Computed values

1. Mg3O8V2 (#64), (010) face, outermost layer half a plane of MgO2, subsurface VO2: r2SCAN meta-GGA surface energy γ 1.24 J m-2